DFT results

Task: estimate the r2SCAN+rVV10 result for NbMoO$_5$F (space group Pm, no. 6).
Answer: density 4.80 g/cm3 and E$_{coh}$ 6.04 eV per atom